DFT results

F at an interstitial site (Fᵢ) in monoclinic hafnium(IV) oxide (charge -1, no free-carrier scattering, averaged over directions) was studied in PBEsol (partly with r2SCAN force constants) + T-matrix and Boltzmann transport (remark: the same calculation in r2SCAN missed its lab check on dopants that give free carriers; the defect's scattering is probably a little low; the host's anharmonic force constants fit less well than usual), where its critical defect concentration for a 10% drop in κL at 300 K equals 4.2e+19 cm^-3 and its critical defect concentration for a 50% drop in κL at 300 K equals 6.6e+20 cm^-3. A surface O atom (bonded to 3 Zr, and to Zr of the adsorbate; 0.8 Å below the adsorbate-free surface's top heavy atom) beside the adsorbed product of the step O-Zr(C5H5)(NMe2)2* + O3 → O-Zr(C5H5)(NMe2)(NMeCH2-OOOH)* (earlier: ZrCp(NMe2)3 binds at O-H and loses NMe2 as HNMe2) on monoclinic ZrO₂(1̄11) hydroxylated to 4.5 bridged OH groups/nm² (coverage 0.75 per nm²) was studied in r2SCAN ΔSCF on r2SCAN+rVV10 geometries (remark: its lab check passed, but had no case like this; the product may have lower forms), where its O 1s core ionization energy (relative to the vacuum level of the surface with no adsorbate, calibrated using one experimental peak) equals 534.59 eV, its O 1s core-level shift with respect to the substrate line equals -0.07 eV, its initial-state contribution to the O 1s core-level shift relative to the substrate peak equals 0.02 eV and its O 1s core-level shift from the substrate line (final-state part only) equals -0.09 eV. Within LC-ωPBE-D3(BJ)/SMD//B3LYP-D4, the cleavage of the Ge–O bond by H₃PO₄ in water for the Ge(OH)F₂-OSiH₃ cluster model of oxidized SiGe (3 further explicit waters, etchant at 1 mol/L, associative path) (remark: this method missed its lab check; in ωB97M-V/SMD it lies below a neighboring minimum, so is no barrier from that side) is found to have a Gibbs energy ΔG of transition state 3 (hydrogen transfer step) with respect to infinitely separated reactants at 25 °C of -10.8 kJ mol⁻¹ and a TS4 Gibbs energy ΔG referenced to the separate reactants at 25 °C (transfer of hydrogen) of 3.6 kJ mol⁻¹. Within LAK on r2SCAN geometries, an O atom (bonded to 1 In and 2 Ga; 2.66 Å from the defect) at an O vacancy holding two H (charge 0; as two H on metals; the missing O was bonded to 2 In and 1 Ga; nearest metals Ga at 2.0 Å, In at 2.0 Å, In at 2.2 Å, Ga at 3.2 Å and Ga at 3.4 Å) in amorphous multicomponent oxide with In, Ga and Zn cations in a mole ratio of 3:2:1 (remark: such values missed their lab check; a learned potential made the glass) is found to have a ¹⁷O QCC (C_Q) of 5.09 MHz. The reaction O-H* + TiCl4 → O-TiCl3* + HCl (first ligand exchange) on hydroxylated bixbyite Y2O3(111), with 3.1 bridging OH per nm² (1.94 nm² cell) was studied in ωB97M-V//r2SCAN+rVV10 (remark: r2SCAN+rVV10 missed its lab check on barriers; a lower path may exist), where its Ea from the adsorbed state equals 0.92 eV, its ETS relative to separated reactants equals -2.37 eV and its Ea,rev (from adsorbed products) equals 0.09 eV. Within DD-r2SCAN, a B–Au defect pair (BSi–AuSi) in elemental silicon (in its lowest form at each charge) is found to have a minimum principal component of the elastic dipole tensor, charge state +1, Fermi level at the valence band maximum (positive for expansion) of -12.3 eV, a middle of the three eigenvalues of the elastic dipole P, charge state q = +1, Fermi level pinned at the VBM, P > 0 for expansion of -12.3 eV and a highest principal component of the elastic dipole tensor, P_max (charge state +1, Fermi level at the valence band maximum, positive for expansion of the host) of -2.4 eV. Within r2SCAN, an O atom (bonded to 4 In; to 3 In without the defect; 3.96 Å from the defect) at interstitial H (charge +1; as a hydroxyl; nearest metals Ga at 2.4 Å, Zn at 2.5 Å, Ga at 3.2 Å, Ga at 3.3 Å and In at 3.4 Å) in a-InGaZnO₄ obtained at a quenching rate of 270 K ps⁻¹ (remark: not checked against measurements; a learned potential made the glass; without the cell's charged background, about 0.2 eV higher per unit of positive charge; with the core hole its sign may differ) is found to have an initial-state chemical shift of the O 1s binding energy from its mean in the defect-free film of 0.27 eV and an initial-state ΔBE(O 1s) vs. the same atom without the defect of 0.39 eV. A Ga atom (with a share of the trapped electrons; neighbours O at 1.83, 1.85 and 1.94 Å; nearest metal In at 2.57 Å; 1.59 Å from the defect) at an O vacancy (charge 0; the missing O was bonded to 1 In and 2 Ga; nearest metals In at 1.3 Å, Ga at 1.6 Å, In at 3.5 Å, Ga at 3.5 Å and Ga at 3.5 Å) in amorphous In-Ga mixed oxide with a molar In-to-Ga ratio of 1:1 was studied in HSE06 ΔSCF on r2SCAN geometries (remark: not checked against measurements; a learned potential made the glass; includes a lasting rearrangement of the glass), where its Ga 2p core-level binding energy shift relative to the Ga average in the defect-free film equals -0.32 eV.